Calculated properties

[DFT (PBEsol)] RbCs₅O₆ (Imm2, no. 44): average nearest-neighbor distance around Rb (CN = 6) = 2.889 Å
[DFT (PBEsol)] Bi₂RbCsF₈ (P2/m, no. 10): average nearest-neighbor distance around Rb (CN = 6) = 2.793 Å, average nearest-neighbor distance around Cs (CN = 6) = 2.907 Å